| Compound | Symmetry | Functional | Density of states at the Fermi level [per eV per atom] |
|---|---|---|---|
| La4IrZn | F-43m | DFT-r2SCAN | 0.70 |